Rb2MgGeTe4 (space group I-42m), +1.6% biaxial strain in the (100) plane, other dimensions held by DFT-LDA => elastic strain energy 2.856 meV per atom, average of the two in-plane principal stresses (tension taken as positive) 0.840 GPa
CdBeSSe (space group Pmn21) by r2SCAN meta-GGA => ρ 4.623 g/cc, average nearest-neighbor distance 2.239 Å, lattice parameter along the a axis 3.852 Å, lattice parameter b 6.859 Å, c-axis lattice parameter 6.320 Å, average distance from Be to its 4 nearest neighbors 2.249 Å